Computed values

Q: What does PBE0 give for trigonal FrAg3S2 [P-3m1, no. 164]?
A: The calculated band gap is 3.72 eV.

Q: What does r2SCAN give for the (110) surface plane of orthorhombic ZrAuGa [Pnma, no. 62] (film thickness 6.9 Å)?
A: The calculated band gap is 0.00 eV.

Q: What does HSE12s give for the (100) surface of TiSiC2 [P-4m2] (14.3 Å film)?
A: The calculated band gap is 1.14 eV.

Q: What does HSE06 give for the (110) surface plane of tetragonal HfTiPdCu [P4mm, no. 99] (film thickness 9.1 Å)?
A: The calculated band gap is 0.00 eV.

Task: estimate the PBEsol result for orthorhombic ordered InAs0.8Sb0.2 [Imm2, no. 44].
Answer: calculated band gap 0.00 eV

Task: estimate the HSE06 result for monoclinic ordered Hg0.25Mg0.625Cd0.125Te [Pm, no. 6].
Answer: calculated band gap 1.44 eV

Q: What does HSE06 give for the (001) surface plane of tetragonal PbSnSe2 [P4/nmm, no. 129] (film thickness 12.1 Å)?
A: The calculated band gap is 0.87 eV.

Q: What does rVV10 give for a free-standing 2D crystal of orthorhombic ScSe5 [Cmcm, no. 63] (1-layer)?
A: The calculated band gap is 0.00 eV.

Task: estimate the B3LYP result for rhombohedral ordered MgZr0.5Ti0.5O3 [R3, no. 146].
Answer: calculated band gap 5.39 eV

Task: estimate the SG4 result for monoclinic Sr2Pd6Sn [C2/m, no. 12].
Answer: calculated band gap 0.00 eV

Task: estimate the HSE06 result for the (100) surface plane of tetragonal SrPd2InSi [P4/nmm, no. 129] (film thickness 8.7 Å).
Answer: calculated band gap 0.00 eV

Q: What does HSE06 give for the (010) surface plane of monoclinic Mn2Fe3Pd [C2/m, no. 12] (film thickness 3.5 Å)?
A: The calculated band gap is 0.00 eV.

Task: estimate the HSE06 result for the (100) surface plane of tetragonal Zr4CoPt [I422, no. 97] (film thickness 13.0 Å).
Answer: calculated band gap 0.00 eV

Task: estimate the r²SCAN+SOC result for orthorhombic Hf2Zr2CN [Cmmm, no. 65].
Answer: calculated band gap 0.00 eV

Q: What does PBEsol+DMFT give for tetragonal La2YNi2B2N3 [I4/mmm, no. 139]?
A: The calculated band gap is 0.00 eV.

Task: estimate the WC result for rhombohedral AgHg3BiO6 [R-3c, no. 167] (remark: doubtful: the gap is so narrow that the bands may be crossed or inverted).
Answer: calculated band gap 0.12 eV

Task: estimate the HSE06 result for tetragonal Ta5Ru [P4/mmm, no. 123].
Answer: calculated band gap 0.00 eV

Q: What does r2SCAN give for the (10-10) surface plane of rhombohedral CaCu2Si [R-3m, no. 166] (film thickness 5.9 Å)?
A: The calculated band gap is 0.00 eV.

Task: estimate the HSE06 result for orthorhombic MoRu6Al5 [Immm, no. 71].
Answer: calculated band gap 0.00 eV

Task: estimate the HSE03+SOC result for the (010) surface of SrPtZn [Pnma] (6.7 Å film).
Answer: calculated band gap 0.00 eV

Task: estimate the LDA result for the (100) surface of MgZrSn [P4/nmm] (10.2 Å film).
Answer: calculated band gap 0.00 eV

Task: estimate the HSE06 result for the (010) surface plane of monoclinic LaN2 [C2/c, no. 15] (film thickness 6.1 Å).
Answer: calculated band gap 0.00 eV

Q: What does HSE06 give for HfTi3V6Mo4 [Cm]?
A: The calculated band gap is 0.00 eV.

Task: estimate the optB86b-vdW result for cubic ordered RuPdSb0.75As0.25 [P-43m, no. 215].
Answer: calculated band gap 0.00 eV